Calculated properties

GeSi2As3 in C2/m by optB86b-vdW → formation energy -0.05 eV per atom
TcBe16Sn15As32 in P-4, tetragonal by DFT-r2SCAN → bulk modulus 69 GPa
WPd2 in Immm, orthorhombic by DFT-r2SCAN → volume 14.8 Å³ per atom
Fe4Al3 in I4/mmm, tetragonal by DFT-r2SCAN → formation energy -0.18 eV per atom